1. chalcopyrite LiGaTe2 (I-42d), (110) surface, against: water: band alignment (HSE06, as a correction to r2SCAN+rVV10) margin for making hydrogen at pH 7 by HSE06 0.64 eV, margin for making oxygen at pH 7 by HSE06 0.64 eV, limiting margin for splitting neutral water by HSE06 at the most stable face 0.64 eV
2. Mo₆W₃Se₄S₃₈ (No. 5), (001) facet, against: water: band alignment (HSE06, as a correction to r2SCAN+rVV10) margin for making hydrogen at pH 7 by HSE06 0.25 eV, margin for making oxygen at pH 7 by HSE06 0.84 eV, limiting margin for splitting neutral water by HSE06 at the most stable face 0.25 eV
3. BeLi₂GeSe₄ (No. 82), (100) facet, against: water: band alignment (HSE06, as a correction to r2SCAN+rVV10) (remark: a learned potential puts a cut that couldn't be used 0.05 J/m² lower) margin for making hydrogen at pH 7 by HSE06 0.13 eV, margin for making oxygen at pH 7 by HSE06 1.48 eV, limiting margin for splitting neutral water by HSE06 at the most stable face 0.13 eV
4. AsP₃S₆ (No. 2), (010) facet: band alignment (HSE06, as a correction to r2SCAN+rVV10) margin for making hydrogen at pH 7 by HSE06 0.42 eV, margin for making oxygen at pH 7 by HSE06 1.07 eV, limiting margin for splitting neutral water by HSE06 at the most stable face 0.42 eV
5. radium telluride (No. 225), (100) facet, against: water: band alignment (HSE06, as a correction to r2SCAN+rVV10) margin for making hydrogen at pH 7 by HSE06 1.82 eV, margin for making oxygen at pH 7 by HSE06 -0.49 eV, limiting margin for splitting neutral water by HSE06 -0.49 eV
6. MgCdGe2N4 (Pc), (010) surface, against: water: band alignment (HSE06, as a correction to r2SCAN+rVV10) margin for making hydrogen at pH 7 by HSE06 0.97 eV, margin for making oxygen at pH 7 by HSE06 0.97 eV, limiting margin for splitting neutral water by HSE06 at the most stable face 0.97 eV
7. GeSi₁₁C₁₂ (No. 156), (11-20) facet: band alignment (HSE06, as a correction to r2SCAN+rVV10) margin for making hydrogen at pH 7 by HSE06 0.84 eV, margin for making oxygen at pH 7 by HSE06 1.01 eV, limiting margin for splitting neutral water by HSE06 at the most stable face 0.84 eV
8. SiC (R3m), (11-20) surface, against: water: band alignment (HSE06, as a correction to r2SCAN+rVV10) margin for making hydrogen at pH 7 by HSE06 0.60 eV, margin for making oxygen at pH 7 by HSE06 1.05 eV, limiting margin for splitting neutral water by HSE06 at the most stable face 0.60 eV
9. NiFeTiZrSb₂ (No. 24), (102) facet, against: water: band alignment (HSE06, as a correction to r2SCAN+rVV10) margin for making hydrogen at pH 7 by HSE06 0.60 eV, margin for making oxygen at pH 7 by HSE06 -0.85 eV, limiting margin for splitting neutral water by HSE06 -0.85 eV
10. Li2CdSiSe4 (I-42m), (001) surface, against: water: band alignment (HSE06, as a correction to r2SCAN+rVV10) (remark: about 1.3 eV less on a face of like energy) margin for making hydrogen at pH 7 by HSE06 1.94 eV